First-principles data

DFT (r2SCAN) run on pyrite-type FeO2 finished: highest magnetic moment on any atom = 1.62 μ_B, magnetization = 0.00 T